{"compound": "NiTi₅Sb₃", "space_group": "#193", "system": "Mg-on-Ti substitution (Mg_Ti) (8-fold site), 1 in 20", "method": "HSE06", "average DOS within approximately ±0.4 eV of the Fermi level [states/eV per atom]": 0.430}
{"compound": "Ni₃TiSi₄", "space_group": "#6", "system": "neutral Ti interstitial (Tiᵢ), 32-atom cell", "method": "PBEsol", "remark": "doubtful: a label or description may not fit the structure that was computed", "average DOS within approximately ±0.4 eV of the Fermi level [states/eV per atom]": 0.503}
{"compound": "Ru₄GeSi₃", "space_group": "#123", "method": "BEEF-vdW", "average DOS within approximately ±0.4 eV of the Fermi level [states/eV per atom]": 0.169}
{"compound": "GaNi₂Ca₂C", "space_group": "#71", "system": "neutral Ga antisite on the Ca site (Ga_Ca), 24-atom cell", "method": "HISS", "average DOS within approximately ±0.4 eV of the Fermi level [states/eV per atom]": 0.278}
{"compound": "Ga₅Pd", "space_group": "#140", "system": "neutral N interstitial (Nᵢ), 24-atom cell", "method": "rSCAN", "average DOS within approximately ±0.4 eV of the Fermi level [states/eV per atom]": 0.232}
{"compound": "Zr2PdNi3Al2", "space_group": "P3m1", "system": "neutral Zr vacancy (next to 6 Al, 7 Ni and 1 Pd), 32-atom cell", "method": "r²SCAN", "average DOS within approximately ±0.4 eV of the Fermi level [states/eV per atom]": 0.588}
{"compound": "Al₄Np", "space_group": "#15", "system": "Ni-on-Al substitution (Ni_Al) (12-fold site), 1 in 24", "method": "BEEF-vdW", "remark": "not the ground state", "average DOS within approximately ±0.4 eV of the Fermi level [states/eV per atom]": 1.153, "spin polarization near the Fermi level [%]": 59.69, "maximum local spin moment [μB]": 3.717}
{"compound": "manganese aluminum", "space_group": "#123", "system": "Hf-on-Mn substitution (Hf_Mn), 1 in 16", "method": "LDA", "average DOS within approximately ±0.4 eV of the Fermi level [states/eV per atom]": 0.702, "spin polarization near the Fermi level [%]": -25.07, "net magnetic moment of the simulation cell (spin only) [μB]": 31.78, "maximum local spin moment [μB]": 2.306}